DFT results

loss of one H atom from adsorbed CH3C(CH2)CH3 to the N/Ti-terminated TiN(100) surface, leaving CH3C(CH2)CH2* and H* by r²SCAN+rVV10//rev-vdW-DF2 (remark: not checked against measurements) → reaction energy with each species adsorbed separately 0.22 eV
loss of one H atom from adsorbed SiH3F to the Mo(111) surface, leaving SiH2F* and H* by r²SCAN+rVV10//rev-vdW-DF2 (remark: not checked against measurements) → reaction energy with each species adsorbed separately -1.82 eV
bare W(110) surface, reaction OctSH → C8H17S* + H* (OctSH = 1-octanethiol), lateral cell area: 1.48 nm² by optB88-vdW//r²SCAN+rVV10 (remark: not checked against measurements) → ΔE_rxn (separated reactants → adsorbed products, surface annealed) -3.76 eV
the reaction CHCH2CHC* → CCH2CHC* + H* on Rh(211) by rev-vdW-DF2 (remark: not checked against measurements) → reaction energy with each species adsorbed separately -0.42 eV
P2_ad → 2 P_ad step on the Si-terminated (112) slab of tetragonal MoSi2 by rev-vdW-DF2 (remark: not checked against measurements; the surface itself rearranges) → reaction energy with each species adsorbed separately -0.23 eV
Si(111) whose top-layer Si atoms each carry one H, etch step (*Si)3SiH + Br2(g) → (*Si)2SiHBr + *SiBr (Br2 breaking the Si-Si back bond), lateral cell area of 1.15 nm² by rev-vdW-DF2//r²SCAN+rVV10 (remark: not checked against measurements; a ligand bridges two atoms, which the equation doesn't show; other bonds change too) → reaction energy from the separated reactants to the product 0.21 eV
loss of one H atom from adsorbed HCHO to the Al/Rh-terminated RhAl(110) surface, leaving HCO* and H* by rev-vdW-DF2 (remark: not checked against measurements) → reaction energy with each species adsorbed separately -0.23 eV
amorphous HfO2 with 6.7 OH/nm², reaction [C11H19O2]* + HfCl4 → Cl* + [C11H19O2]HfCl3* at a full inhibitor layer of 2,2,6,6-tetramethyl-3,5-heptanedione (enol) (bound by Hthd + OH* → C11H19O2* + H2O; 1.7 per nm²), lateral cell area: 1.19 nm² by HSE06-D3(BJ)//r²SCAN+rVV10 (remark: not checked against measurements; in the adsorbed product the ligand only bridges to the surface; one patch of a glass that a learned potential made) → reaction energy with the products still adsorbed, referenced to the separated reactants -1.36 eV
bare Cu(111), reaction SiMe2(nOct)(NMe2) → C12H28NSi* + H* (by C-H scission; SiMe2(nOct)(NMe2) = (dimethylamino)dimethyl(octyl)silane), 1.48 nm² cell by r²SCAN+rVV10 (remark: not checked against measurements) → ΔE_rxn (separated reactants → adsorbed products, surface annealed) -1.59 eV
loss of one H atom from adsorbed CH3CH(CH3)NC(CH3)NC(CH3)CH3 to the Co/Si-terminated CoSi(100) surface, leaving CH3CH(CH3)NC(CH3)NC(CH2)CH3* and H* by optB88-vdW//rev-vdW-DF2 (remark: not checked against measurements) → reaction energy with each species adsorbed separately -0.28 eV
H-containing amorphous SiBCN (8 at.% H, simulated as Si28B24N54C8H10), reaction Si-C + NH3 → Si-NH2 + H-C of one molecule with one Si-C bond, for one representative 1.88 Å Si–C bond, attacked Si coordinated by 3 N and 1 C, leaving C by 1 B and 3 Si, at 77°, 99° and 115° to the breaking bond by r²SCAN on r²SCAN+rVV10 geometries (remark: the same calculation in r2SCAN+rVV10 missed its lab check on reaction energies; the glass is a bond-switching model; this glass's gap and easiest reactions may be those of defects; counted from a lower form of the glass) → net reaction energy E_rxn (reference: molecule in vacuum and empty glass matrix, negative values favorable) 0.23 eV
reaction CH2CNCH* + O* → CH2CNC* + OH* on the Ir(111) surface by RPBE//rev-vdW-DF2 (remark: not checked against measurements) → reaction energy with each species adsorbed separately 0.49 eV
the reaction Ni(dmap)* → Ni* + dmap* on Si-terminated NiSi2(111), dmap: 1-dimethylamino-2-propoxide by optB88-vdW//rev-vdW-DF2 (remark: this method puts whole depositions too far uphill) → reaction energy with each species adsorbed separately 0.18 eV
reaction CH3C(CH)CC(CH2)CH3* + O* → CH3C(CH)CC(CH)CH3* + OH* on the Ru(10-11) surface by optB88-vdW//rev-vdW-DF2 (remark: not checked against measurements) → reaction energy with each species adsorbed separately 0.18 eV
amorphous SiO2 with 4.1 OH/nm², reaction O-[C6H15Si]* + HfCp(NMe2)3 → O-Hf(C5H5)(NMe2)2* + [C6H15Si]NMe2 (HfCp(NMe2)3 = (cyclopentadienyl)tris(dimethylamido)hafnium) at a full inhibitor layer of butyl(dimethylamino)dimethylsilane (bound by SiMe2(nBu)(NMe2) + H* → SiC6H15* + C2H7N; 2.1 per nm²), lateral cell area: 1.45 nm² by HSE06-D3(BJ)//r²SCAN+rVV10 (remark: not checked against measurements; one patch of a glass that a learned potential made; the separated products may be too high; the slab has a lower form) → overall reaction energy, separated reactants to separated products -0.05 eV
Al(N(CH3)2)3(ad) + ScBr3(ad) → Al(N(CH3)2)3Br(ad) + ScBr2(ad) on Al3Sc(111) (Al/Sc-terminated) by r²SCAN+rVV10//rev-vdW-DF2 (remark: this method puts whole depositions too far uphill) → reaction energy with each species adsorbed separately 0.80 eV